DFT results

OFR2 gives HfTaGe in P4/nmm a cell volume per atom of 17.9 Å³ per atom.
rMS-RPBEl gives Cu₂TiF₆ in No. 162 a me* of 3.79 m₀.
HSE12 predicts that AlB₃As₄ in No. 160 has a calculated energy gap of 0.91 eV.
PET-OMat-S (machine-learned potential) gives MgZn₄S₄Te in No. 44 a shear modulus (VRH average) of 25.09 GPa, an isotropic Young's modulus in the Voigt–Reuss–Hill (VRH) scheme of 65.95 GPa, a νH of 0.314, a longitudinal sound speed in the polycrystalline material of 4.816 km s⁻¹, an aggregate shear-wave velocity VS of 2.508 km s⁻¹ and a ΘD (elastic) of 295.7 K.
PBEsol+SOC predicts that TiMnCoGa in F-43m (-2.4% biaxial strain in the (001) plane) has a DOS near EF (about ±0.2 eV) of 1.041 states/eV per atom, a highest spin magnetic moment among all atomic sites of 0.889 μB and a magnitude of the largest atomic orbital magnetic moment of 0.040 μB.
PBEsol predicts that BaPd₂In₅ in No. 71 has a cell volume per atom of 23.8 Å³ per atom.
r²SCAN gives La₂LuNiAl₃Ge₂ in No. 38 (under uniaxial strain of +2% in the [010] direction) a DOS near EF (about ±0.2 eV) of 0.462 states/eV per atom, an energy relative to the unstrained structure of 0.923 meV per atom and a longitudinal stress in uniaxial tension (+) or compression (−) of 0.903 GPa.
PET-OMat-S (machine-learned potential) gives CrWMn2Rh12 in I4/mmm an E_form of -0.17 eV/atom.